When the etch step (*O)2SiF2 + H(g) → (*O)SiF2• + *OH (H• breaking the Si-O back bond, from the O side) on amorphous SiO$_2$ with 4.1 × 10¹⁴ F atoms/cm² (site with one Si having initial d(Si–F) = 1.56, 1.58 Å and d(Si–O) = 1.60, 1.61 Å, breaking the 1.61 Å bond, cell area 1.45 nm²) is calculated with HSE06-D3(BJ)//r2SCAN+rVV10 (remark: not checked against measurements; one patch of a glass that a learned potential made; one site of one small amorphous model; other bonds change too; the surface is metastable, as it has a lower form), the reaction energy (from the separated reactants to the product) is 0.63 eV.
We ran HSE06 ΔSCF on r2SCAN+rVV10 geometries on a surface Hf atom (bonded to 3 O and 5 F, and to N of the adsorbate; 1.6 Å below the adsorbate-free surface's top heavy atom) beside intact adsorbed Zr(NMe2)4 on fluorinated monoclinic HfO2(-111), with 18.3 F per nm² (coverage 0.76 per nm²) (remark: its lab check passed, but had no case like this; the surface is metastable, as it has a lower form; its calibration, in a metal, may not carry over; a bond of the surface opens; less sure, as electrons probably drifted into a level that the hole pulls down; less sure for a transition metal in a compound) and found that its core-level Hf 4f7/2 binding energy (from the vacuum level of the adsorbate-free surface, calibrated to one measured line) is 25.14 eV.
When an O atom (bonded to 1 In and 3 Zn at 1.96 to 2.12 Å) (the higher in coupling of 2 such) in amorphous In-Zn-O with In:Zn = 2:1 (defect-free, melt-quenched sample 7) is calculated with r2SCAN meta-GGA (remark: such values missed their lab check; a learned potential made the glass; the sign means little, as η is near 1), the quadrupole coupling C_Q of ¹⁷O is 2.43 MHz and the field-gradient asymmetry η is 0.99.
We ran r2SCAN meta-GGA on Cl$_{\mathrm{i}}$ in 4H-silicon carbide in P6$_3$mc (4H polytype, charge state +1) and found that its on-site force constant of Cl (softest direction) is 5.7 eV/Å², its on-site force constant of Cl (intermediate direction) is 18.6 eV/Å² and its on-site force constant of Cl (stiffest direction) is 50.7 eV/Å².